Computed values

Formula & Space group & Method & Hole effective mass (harmonic mean over directions) [m_e] & Highest Γ-point phonon frequency of the simulation cell [cm^-1] & Energy of mixing ΔE_mix (reference states: K2ScSbTe4 and K2ScSbS4, both in space group P2/m) [meV atom⁻¹] \\
\hline
K2ScSbTe3S & Pm & DFT-r2SCAN & 1.046 & 246.8 & 25.90 \\